First-principles data

[DFT (r2SCAN)] non-crystalline InGaZnO4 formed by cooling at 270 kelvin per picosecond, In atom (with a share of the trapped electrons; neighbours O at 2.22, 2.25, 2.25, 2.28 and 2.30 Å; nearest metal Ga at 2.92 Å; 1.92 Å from the defect) at an O vacancy (charge 0; the missing O was bonded to 1 In, 1 Ga and 2 Zn; nearest metals Ga at 1.5 Å, In at 1.9 Å, Zn at 2.2 Å, Zn at 2.5 Å and In at 3.5 Å) (remark: not checked against measurements; a learned potential made the glass; with the core hole its sign may differ): initial-state In 1s binding-energy shift (relative to its element's mean in the defect-free film) = 0.29 eV, initial-state In 1s binding-energy shift (relative to the same atom without the defect) = 0.42 eV
[DFT (r2SCAN)] amorphous In-Ga-Zn oxide (In:Ga:Zn = 2:3:1), In atom (bonded to 5 O; 3.95 Å from the defect) at interstitial H (charge +1; as a hydroxyl; nearest metals Ga at 2.4 Å, In at 2.6 Å, In at 2.9 Å, Zn at 3.0 Å and Ga at 3.1 Å) (remark: not checked against measurements; a learned potential made the glass; includes a lasting rearrangement of the glass; without the cell's charged background, about 0.2 eV higher per unit of positive charge; with the core hole its sign may differ): initial-state In 1s binding-energy shift (relative to its element's mean in the defect-free film) = 0.59 eV, initial-state In 1s binding-energy shift (relative to the same atom without the defect) = 0.14 eV
[DFT (r2SCAN)] amorphous In-Ga-Zn oxide (In:Ga:Zn = 10:1:1), In atom (with a share of the trapped electrons; neighbours O at 2.06, 2.15, 2.30 and 2.40 Å; H at 1.75 Å; nearest metal Ga at 3.24 Å; 1.75 Å from the defect) at an O vacancy holding one H (charge -1; as H on metal; the missing O was bonded to 3 In; nearest metals Ga at 1.6 Å, In at 2.1 Å, In at 2.1 Å, In at 2.2 Å and In at 3.9 Å) (remark: not checked against measurements; a learned potential made the glass; it may ionize in a larger cell; metals trap two of the electrons, and in HSE06 such forms are almost never as stable as charge +1; without the cell's charged background, about 0.2 eV higher per unit of positive charge; with the core hole its sign may differ): initial-state In 1s binding-energy shift (relative to its element's mean in the defect-free film) = 0.32 eV, initial-state In 1s binding-energy shift (relative to the same atom without the defect) = 0.50 eV
[DFT (r2SCAN)] a-InGaZnO (In:Ga:Zn = 2:1:2), In atom (neighbours O at 2.03, 2.19, 2.23, 2.33 and 2.42 Å; H at 1.88 Å; nearest metal Ga at 2.96 Å; 1.88 Å from the defect) at an O vacancy holding one H (charge -1; as H on metal; the missing O was bonded to 3 In and 1 Ga; nearest metals Ga at 1.6 Å, In at 2.2 Å, In at 2.4 Å, In at 2.5 Å and Ga at 3.4 Å) (remark: not checked against measurements; a learned potential made the glass; the structure isn't a minimum in HSE06; it may ionize in a larger cell; metals trap two of the electrons, and in HSE06 such forms are almost never as stable as charge +1; without the cell's charged background, about 0.2 eV higher per unit of positive charge; with the core hole its sign may differ): initial-state In 1s binding-energy shift (relative to its element's mean in the defect-free film) = 0.17 eV, initial-state In 1s binding-energy shift (relative to the same atom without the defect) = 0.56 eV
[DFT (r2SCAN)] amorphous In2O3 (a-In2O3), In atom (bonded to 6 O and 1 H; to 6 O without the defect; 2.02 Å from the defect) at interstitial H (charge -1; as H on metal; nearest metals In at 1.8 Å, In at 2.0 Å, In at 2.2 Å, In at 3.0 Å and In at 3.4 Å) (remark: not checked against measurements; a learned potential made the glass; usually not the lowest form at this charge; includes a lasting rearrangement of the glass; without the cell's charged background, about 0.2 eV higher per unit of positive charge; with the core hole its sign may differ): initial-state In 1s binding-energy shift (relative to its element's mean in the defect-free film) = 0.33 eV, initial-state In 1s binding-energy shift (relative to the same atom without the defect) = 0.07 eV
[DFT (r2SCAN)] amorphous oxide of In and Ga in the atomic ratio 3:1, In atom (bonded to 5 O and 1 H; to 6 O without the defect; 2.16 Å from the defect) at an O vacancy holding one H (charge +1; as H on metal; the missing O was bonded to 4 In; nearest metals In at 2.0 Å, In at 2.4 Å, In at 2.5 Å, In at 2.6 Å and In at 3.2 Å) (remark: not checked against measurements; a learned potential made the glass; without the cell's charged background, about 0.2 eV higher per unit of positive charge; with the core hole its sign may differ): initial-state In 1s binding-energy shift (relative to its element's mean in the defect-free film) = -0.25 eV, initial-state In 1s binding-energy shift (relative to the same atom without the defect) = 0.28 eV
[DFT (r2SCAN)] a-InGaZnO (In:Ga:Zn = 2:1:1), In atom (neighbours O at 2.05, 2.13, 2.26, 2.28 and 2.40 Å; H at 1.83 Å; nearest metal Ga at 3.05 Å; 1.83 Å from the defect) at an O vacancy holding one H (charge +1; as H on metal; the missing O was bonded to 3 In and 1 Zn; nearest metals In at 1.9 Å, In at 2.2 Å, In at 2.3 Å, Ga at 3.5 Å and Zn at 3.5 Å) (remark: not checked against measurements; a learned potential made the glass; includes a lasting rearrangement of the glass; without the cell's charged background, about 0.2 eV higher per unit of positive charge; with the core hole its sign may differ): initial-state In 1s binding-energy shift (relative to its element's mean in the defect-free film) = 0.41 eV, initial-state In 1s binding-energy shift (relative to the same atom without the defect) = 0.46 eV
[DFT (r2SCAN)] amorphous oxide of In and Ga in the atomic ratio 2:1, In atom (neighbours O at 2.10, 2.14, 2.17, 2.19, 2.22 and 2.46 Å; nearest metal In at 3.15 Å; 2.83 Å from the defect) at interstitial H (charge +1; as a hydroxyl; nearest metals Ga at 2.5 Å, Ga at 2.6 Å, In at 2.7 Å, In at 2.8 Å and In at 2.9 Å) (remark: not checked against measurements; a learned potential made the glass; without the cell's charged background, about 0.2 eV higher per unit of positive charge; with the core hole its sign may differ): initial-state In 1s binding-energy shift (relative to its element's mean in the defect-free film) = 0.35 eV, initial-state In 1s binding-energy shift (relative to the same atom without the defect) = 0.33 eV